Relaxed structures from a DFT study of P on Ta's site at the ⟨100⟩ edge dislocation in Ta (Im-3m)

They can include metastable forms and reference structures, such as a clean host or a free molecule. Learned potentials proposed many of the starting structures, and made any amorphous part.

The defect in the perfect supercell (PTa251), relaxed in PBEsol with the first 44 atoms held:
252
Lattice="22.9729 0 0 11.4865 20.8855 0 0 0 9.2825" pbc="T T T"
Ta 11.487 2.321 0
Ta 11.487 6.962 0
Ta 6.564 9.283 0
Ta 9.846 9.283 0
Ta 13.127 9.283 0
Ta 18.05 11.603 0
Ta 21.332 11.603 0
Ta 24.614 11.603 0
Ta 22.973 13.924 0
Ta 22.973 18.565 0
Ta 11.487 4.641 2.321
Ta 9.846 6.962 2.321
Ta 13.127 6.962 2.321
Ta 8.205 9.283 2.321
Ta 11.487 9.283 2.321
Ta 14.768 9.283 2.321
Ta 19.691 11.603 2.321
Ta 22.973 11.603 2.321
Ta 26.255 11.603 2.321
Ta 21.332 13.924 2.321
Ta 24.614 13.924 2.321
Ta 22.973 16.244 2.321
Ta 11.487 2.321 4.641
Ta 11.487 6.962 4.641
Ta 6.564 9.283 4.641
Ta 9.846 9.283 4.641
Ta 13.127 9.283 4.641
Ta 18.05 11.603 4.641
Ta 21.332 11.603 4.641
Ta 24.614 11.603 4.641
Ta 22.973 13.924 4.641
Ta 22.973 18.565 4.641
Ta 11.487 4.641 6.962
Ta 9.846 6.962 6.962
Ta 13.127 6.962 6.962
Ta 8.205 9.283 6.962
Ta 11.487 9.283 6.962
Ta 14.768 9.283 6.962
Ta 19.691 11.603 6.962
Ta 22.973 11.603 6.962
Ta 26.255 11.603 6.962
Ta 21.332 13.924 6.962
Ta 24.614 13.924 6.962
Ta 22.973 16.244 6.962
Ta 9.844 0 0
Ta 13.13 0 0
Ta 16.403 0 0.001
Ta 1.618 2.283 0.001
Ta 4.907 2.313 0.001
Ta 8.204 2.32 0.002
Ta 6.557 4.634 0.001
Ta 9.843 4.64 0
Ta 13.13 4.639 0.001
Ta 16.414 4.634 -0.001
Ta 19.695 4.636 0
Ta 22.974 4.62 0
Ta 4.919 6.956 -0.001
Ta 8.204 6.96 0
Ta 14.769 6.96 0
Ta 18.055 6.954 -0.001
Ta 21.333 6.956 -0.001
Ta 24.613 6.955 -0.001
Ta 16.41 9.28 0
Ta 19.69 9.282 0
Ta 22.973 9.278 -0.001
Ta 26.256 9.281 -0.001
Ta 8.204 11.605 0.001
Ta 11.487 11.608 0.001
Ta 14.77 11.603 0
Ta 27.895 11.604 0.001
Ta 9.847 13.931 0.001
Ta 13.128 13.93 0
Ta 16.405 13.931 0.001
Ta 19.69 13.925 0
Ta 26.256 13.926 0
Ta 29.541 13.93 0.001
Ta 14.765 16.25 0
Ta 21.33 16.246 0
Ta 24.617 16.246 0.001
Ta 11.487 16.266 0
Ta 18.046 16.251 0.001
Ta 27.903 16.252 -0.001
Ta 31.181 16.251 0.002
Ta 13.104 18.598 0.002
Ta 16.393 18.569 0.001
Ta 19.69 18.566 0.002
Ta 32.843 18.604 -0.001
Ta 14.773 20.883 0
Ta 1.613 0.002 2.296
Ta 4.907 0.001 2.321
Ta 8.204 0 2.322
Ta 11.486 0 2.322
Ta 14.769 0 2.321
Ta 18.07 0 2.321
Ta 3.265 2.311 2.316
Ta 6.556 2.316 2.318
Ta 9.844 2.321 2.322
Ta 13.13 2.32 2.321
Ta 16.418 2.314 2.317
Ta 19.711 2.311 2.315
Ta 22.971 2.33 2.331
Ta 4.916 4.635 2.32
Ta 8.2 4.639 2.322
Ta 14.773 4.639 2.321
Ta 18.057 4.634 2.319
Ta 21.334 4.634 2.312
Ta 24.613 4.631 2.313
Ta 6.562 6.96 2.319
Ta 16.411 6.96 2.32
Ta 19.694 6.957 2.321
Ta 22.973 6.954 2.32
Ta 26.251 6.955 2.32
Ta 18.049 9.283 2.321
Ta 21.332 9.282 2.318
Ta 24.613 9.28 2.318
Ta 27.896 9.283 2.32
Ta 6.564 11.604 2.321
Ta 9.846 11.605 2.319
Ta 13.127 11.605 2.318
Ta 16.411 11.603 2.32
Ta 8.209 13.931 2.322
Ta 11.486 13.93 2.322
Ta 14.766 13.929 2.321
Ta 18.048 13.925 2.319
Ta 27.898 13.926 2.321
Ta 19.687 16.247 2.322
Ta 26.26 16.247 2.321
Ta 9.849 16.255 2.314
Ta 13.127 16.254 2.313
Ta 16.403 16.251 2.32
Ta 29.544 16.251 2.321
Ta 11.488 18.555 2.332
Ta 14.752 18.575 2.318
Ta 18.042 18.57 2.319
Ta 21.331 18.565 2.322
Ta 24.616 18.565 2.321
Ta 27.904 18.571 2.317
Ta 31.196 18.574 2.315
Ta 32.847 20.882 2.293
Ta 0.001 0 4.639
Ta 3.278 0 4.64
Ta 6.554 0 4.643
Ta 9.841 0 4.642
Ta 13.133 0 4.641
Ta 16.42 0.001 4.639
Ta 19.696 0.001 4.639
Ta 1.636 2.308 4.64
Ta 4.911 2.317 4.641
Ta 8.199 2.321 4.641
Ta 14.775 2.321 4.64
Ta 18.062 2.317 4.639
Ta 21.339 2.307 4.64
Ta 3.272 4.636 4.641
Ta 6.558 4.638 4.641
Ta 9.843 4.64 4.642
Ta 13.13 4.64 4.641
Ta 16.415 4.637 4.64
Ta 19.701 4.636 4.64
Ta 22.972 4.655 4.639
Ta 4.921 6.959 4.64
Ta 8.202 6.961 4.641
Ta 14.771 6.959 4.642
Ta 18.051 6.958 4.642
Ta 21.332 6.964 4.641
Ta 24.614 6.965 4.639
Ta 16.41 9.283 4.641
Ta 19.692 9.279 4.641
Ta 22.973 9.284 4.641
Ta 26.254 9.28 4.641
Ta 8.206 11.606 4.642
Ta 11.487 11.602 4.642
Ta 14.767 11.607 4.642
Ta 27.897 11.603 4.641
Ta 9.847 13.922 4.644
Ta 13.128 13.922 4.642
Ta 16.408 13.928 4.641
Ta 19.689 13.927 4.641
Ta 26.258 13.925 4.642
Ta 29.539 13.927 4.642
Ta 11.489 16.231 4.644
Ta 14.759 16.25 4.643
Ta 18.045 16.249 4.643
Ta 21.33 16.246 4.641
Ta 24.617 16.245 4.641
Ta 27.902 16.248 4.641
Ta 31.188 16.25 4.641
Ta 13.122 18.579 4.641
Ta 16.398 18.569 4.642
Ta 19.685 18.565 4.642
Ta 26.261 18.565 4.641
Ta 29.549 18.57 4.64
Ta 32.825 18.578 4.641
Ta 1.617 0.004 6.984
Ta 4.905 0.001 6.96
Ta 8.205 0.001 6.961
Ta 11.488 0 6.961
Ta 14.77 0 6.96
Ta 18.067 0 6.96
Ta 21.358 -0.001 6.982
Ta 3.265 2.313 6.966
Ta 6.557 2.315 6.965
Ta 9.844 2.321 6.962
Ta 13.129 2.321 6.96
Ta 16.418 2.315 6.963
Ta 19.708 2.311 6.963
Ta 22.973 2.328 6.951
Ta 4.917 4.635 6.962
Ta 8.2 4.639 6.961
Ta 14.773 4.639 6.96
Ta 18.058 4.635 6.962
Ta 21.335 4.632 6.97
Ta 24.611 4.631 6.969
Ta 6.562 6.96 6.962
Ta 16.412 6.96 6.964
Ta 19.694 6.957 6.961
Ta 22.974 6.955 6.961
Ta 26.251 6.955 6.961
Ta 18.049 9.283 6.962
Ta 21.332 9.281 6.965
Ta 24.613 9.281 6.963
Ta 27.897 9.282 6.962
Ta 6.564 11.603 6.963
Ta 9.847 11.606 6.965
Ta 13.127 11.604 6.965
Ta 16.41 11.602 6.962
Ta 8.209 13.931 6.963
Ta 11.487 13.932 6.963
Ta 14.766 13.929 6.962
Ta 18.048 13.925 6.963
Ta 27.898 13.926 6.963
Ta 19.687 16.247 6.961
Ta 26.26 16.247 6.961
Ta 9.848 16.256 6.97
Ta 13.126 16.252 6.971
Ta 16.403 16.251 6.964
Ta 29.544 16.251 6.962
Ta 11.49 18.559 6.952
Ta 14.75 18.575 6.966
Ta 18.043 18.571 6.965
Ta 21.331 18.566 6.962
Ta 24.616 18.565 6.96
Ta 27.905 18.57 6.963
Ta 31.195 18.575 6.965
P 0.003 0.001 9.271
Ta 6.571 0 9.281
Ta 19.688 0.003 9.28
Ta 14.77 2.32 9.28
Ta 18.067 2.317 9.281
Ta 21.357 2.288 9.28
Ta 3.279 4.635 9.281
Ta 26.256 18.566 9.281
Ta 29.553 18.573 9.281
